## In3CuSr2 [No. 69]
DFT (r2SCAN) results
R(450 nm): 44 %
R(550 nm): 49 %
R(633 nm): 60 %
R(650 nm): 61 %

## Zn2Zr3 [No. 12]
DFT (r2SCAN) results
cell volume per atom: 20 Å³/atom

## Ti6Zn2CN [Fm-3m]
DFT (r2SCAN) results
computed E_gap: 0.0 eV

## FeRhIr [P3m1]
DFT (r2SCAN) results
slope of ln(magnetic moment) vs. ln(volume): 1.12
bulk modulus of elasticity: 252 GPa

## Li2USnSe4 [P2/m]
DFT (r2SCAN) results
cell volume per atom: 24 Å³/atom

## Rh4Cr3V [No. 139]
DFT (r2SCAN) results
bulk modulus K: 192 GPa

## GaV2Nb [No. 123]
DFT (r2SCAN) results
Vzz(Nb): 4.25 ×10²¹ V/m²
EFG asymmetry parameter η at the Nb site: 0.00
abs(CQ) for Nb: 32.9 MHz
maximum niobium nuclear quadrupole resonance (NQR) frequency: 5.48 MHz
Vzz(V): -3.05 ×10²¹ V/m²
EFG asymmetry parameter η at the V site: 0.00

## Zn4IrMg [No. 191]
DFT (r2SCAN) results
unscreened intraband plasma energy: 6.02 eV
minimum unscreened plasma energy over polarizations: 4.82 eV
first (lowest) plasmon energy: 14.68 eV
quasi-static Q_LSPR (−ε1/ε2) at 633 nm: 0.58
percentage of solar radiation absorbed by an opaque slab: 36 %
daylight transmission at 10 nm thickness: 32 %